[LAK on r²SCAN geometries] glassy InGaZnO4, hydroxyl's O at interstitial H (charge +1) (remark: such values missed their lab check; a learned potential made the glass; some sites aren't minima in HSE06; some sites include a lasting rearrangement of the glass): mean magnitude of the ¹⁷O quadrupolar coupling constant C_Q over the 6 sites coordinated by 2 In and 1 Ga = 5.45 MHz, mean magnitude of the ¹⁷O quadrupolar coupling constant C_Q over the 4 sites coordinated by 2 In and 1 Zn = 4.99 MHz, size of the quadrupole coupling C_Q of ¹⁷O (mean over the 3 sites where it's bonded to 3 In) = 6.17 MHz, mean magnitude of the ¹⁷O quadrupolar coupling constant C_Q over the 8 sites coordinated by 1 In and 1 Ga = 5.63 MHz, size of the quadrupole coupling C_Q of ¹⁷O (mean over the 8 sites where it's bonded to 1 In, 1 Ga and 1 Zn) = 5.64 MHz, mean magnitude of the ¹⁷O quadrupolar coupling constant C_Q over the 4 sites coordinated by 1 In and 1 Zn = 6.24 MHz